Calculated properties

When Pt2TlS3 [P-3m1] (+1.5% biaxial strain in the (0001) plane, other dimensions held) is calculated with SevenNet-l3i5 (machine-learned potential), the energy relative to the unstrained cell is 3.445 meV/atom and the mean in-plane stress, positive in tension is 1.528 GPa. When orthorhombic ordered Sn<sub>0.25</sub>Si<sub>0.75</sub>O<sub>2</sub> [Immm] (-3% equibiaxial strain in (001), other strain components zero) is calculated with rigid-ion Morse (force field), the energy relative to the unstrained cell is 42.45 meV/atom and the mean in-plane stress, positive in tension is -26.39 GPa. When Ba6SiGeO10 [I-42m] (-0.5% biaxial strain in the (110) plane) is calculated with rigid-ion Morse (force field), the energy relative to the unstrained cell is 0.338 meV/atom and the mean in-plane stress, positive in tension is -0.631 GPa. When tetragonal ordered Hf<sub>0.5</sub>Ti<sub>0.5</sub>O<sub>2</sub> [I-4m2] (+2.4% equibiaxial strain in (001), other strain components zero) is calculated with MACE-MPA-0 (machine-learned potential), the energy relative to the unstrained cell is 18.11 meV/atom and the mean in-plane stress, positive in tension is 8.737 GPa. When rhombohedral Ca<sub>2</sub>NI [R-3m] (-2% axial strain in the [11-20] direction) is calculated with CHGNet 0.3.0 (machine-learned potential), the energy relative to the unstrained cell is 2.285 meV/atom and the uniaxial stress, positive in tension is -1.582 GPa. When hexagonal ordered MnSe<sub>0.5</sub>Te<sub>0.5</sub> [P-6m2] ((0001) biaxial strain, ε = -1.2%) is calculated with PET-OMat-S (machine-learned potential), the energy relative to the unstrained cell is 1.352 meV/atom and the mean in-plane stress, positive in tension is -0.783 GPa. When orthorhombic ordered Ta<sub>0.5</sub>Nb<sub>0.5</sub>O<sub>2</sub> [Pmmm] (+2.4% axial strain in the [010] direction) is calculated with SevenNet-0 (machine-learned potential), the energy relative to the unstrained cell is 8.301 meV/atom and the uniaxial stress, positive in tension is 9.302 GPa. We ran PET-MAD-S 1.6 (machine-learned potential) on orthorhombic B<sub>4</sub>N<sub>3</sub>P [Pmm2] (+1.2% axial strain in the [010] direction) and found that its energy relative to the unstrained cell is 1.926 meV/atom and its uniaxial stress, positive in tension is 7.074 GPa.